Computed values

pristine Ge(100) in the p(2×2) asymmetric-dimer structure, band of the antisymmetric C-H stretch of CH3 bonded to C (7 modes per cell) at the reacting site after the step Hf(NEtMe)4 → Hf(NEtMe)3* + NEtMe*, 1.3 nm² cell by DFT (PBEsol) (remark: another conformer than in r2SCAN+rVV10; the product may have lower forms) -> intensity-weighted harmonic frequency ΣI_iω_i/ΣI_i 3021 1/cm